First-principles data

formula; space group; method; remark; energy relative to the composition-weighted average of PbS2 and SnS2 in their Pa-3 forms [meV per atom]
Sn3PbS8; R-3; r2SCAN+rVV10; doubtful: the cell and its end members may not have kept one structure; -1.172